Computed values

r²SCAN predicts that Nb₈AsP₇ (Amm2, no. 38) has an electronic density of states near the Fermi level (within about 0.4 eV) of 0.242 states/eV per atom.
HSE predicts that a neutral selenium-on-sulfur antisite (Se_S) (next to 2 Mo and 1 Nb) in NbMoS₂Se₂ (P-1, no. 2) (calculated in a cell of 24 atoms) has an electronic density of states near the Fermi level (within about 0.4 eV) of 0.353 states/eV per atom.
GGA-PBEsol gives a neutral niobium-on-tantalum antisite (Nb_Ta) in TaNbIn (I4mm, no. 107) (calculated in a cell of 27 atoms) an electronic density of states near the Fermi level (within about 0.4 eV) of 0.827 states/eV per atom.
GGA-PBEsol predicts that AuInSSe (Cm, no. 8) has an electronic density of states near the Fermi level (within about 0.4 eV) of 0.248 states/eV per atom, a G_VRH of 10.91 GPa, a Young's modulus (Voigt–Reuss–Hill average) of 30.44 GPa, a Hill-averaged Poisson ratio of 0.396, a speed of sound (longitudinal, polycrystalline) of 3.054 km/s and a transverse wave speed c_T in a polycrystalline solid of 1.269 km/s.
r²SCAN predicts that a neutral vacant oxygen site (Va_O) (next to 1 Al) in CuIn₄AlO₈ (F-43m, no. 216) (calculated in a cell of 28 atoms) has an electronic density of states near the Fermi level (within about 0.4 eV) of 0.267 states/eV per atom, a net spin magnetisation per cell of 0.042 μB and a max. atomic spin moment m_s of 0.044 μB.
GGA-PBEsol gives Sc₇BiTe₂Se₂ (P1, no. 1) (intermediate pair) an electronic density of states near the Fermi level (within about 0.4 eV) of 0.912 states/eV per atom.
rev-vdW-DF2 gives a neutral vacant molybdenum site (Va_Mo) (site 3 of 3) in WMo₃C₄ (Pmn2₁, no. 31) (calculated in a cell of 32 atoms) an electronic density of states near the Fermi level (within about 0.4 eV) of 0.268 states/eV per atom.
LDA gives Hf₂ZrTiPd₄Ge₈ (I4mm, no. 107) an electronic density of states near the Fermi level (within about 0.4 eV) of 0.562 states/eV per atom.
rMGGAC gives a nickel dopant on a copper site (Ni_Cu) (site 3 of 5) in RhPt₃Cu₁₂ (P4/mmm, no. 123) (8.33% Ni substitution) an electronic density of states near the Fermi level (within about 0.4 eV) of 0.714 states/eV per atom.
HSE gives a neutral vacant aluminum site (Va_Al) (site 5 of 5) in La₂AgAl₇ (P-4m2, no. 115) (calculated in a cell of 30 atoms) an electronic density of states near the Fermi level (within about 0.4 eV) of 0.272 states/eV per atom.
HSE12s gives a cadmium dopant on an indium site (Cd_In) (site 2 of 2) in PdIn (P6/mmm, no. 191) (substituted fraction x = 1/18) an electronic density of states near the Fermi level (within about 0.4 eV) of 0.353 states/eV per atom.
HSE03 gives Sc₈As₃Te₄S (R-3m, no. 166) an electronic density of states near the Fermi level (within about 0.4 eV) of 0.399 states/eV per atom.